Compound; Space group; System; Functional; Remark; Result
ordered Pd₂Ge₀.₅Si₀.₅; C2/m, no. 12; at 6 GPa; PBEsol; -; DOS within ~0.2 eV of EF 0.346 states/eV per atom
ZrSi₄C₃Ge₂; R3m, no. 160; at 6 GPa; LDA; doubtful: the cells may differ in a second way, such as a distortion that only some of them made, so their differences needn't come from the stated change; DOS within ~0.2 eV of EF 0.344 states/eV per atom
ordered Nb₀.₅Ta₀.₅C; P4/mmm, no. 123; -; WC; -; "DOS within ~0.2 eV of EF 0.331 states/eV per atom; mean magnitude of the group velocity on the Fermi surface 8.596 10⁵ m/s"
Zr3MoSi4; Pm; -; SCAN; -; DOS within ~0.2 eV of EF 0.481 states/eV per atom
GePdNi2Si4; Pm; on the lattice of PtPdNi2Si4; r²SCAN+rVV10; -; DOS within ~0.2 eV of EF 0.369 states/eV per atom
MoReTe₄; R3m, no. 160; -; WC; -; DOS within ~0.2 eV of EF 0.745 states/eV per atom
AlCNi₃; Pm3̄m, no. 221; -1.5% biaxial strain in the (001) plane; PBEsol; -; "DOS within ~0.2 eV of EF 0.398 states/eV per atom; E_strained − E_unstrained 7.100 meV/atom; average in-plane stress (tensile positive) -7.551 GPa"
Cd3B2Pb3C2; P-6m2; -; PW91; -; DOS within ~0.2 eV of EF 0.430 states/eV per atom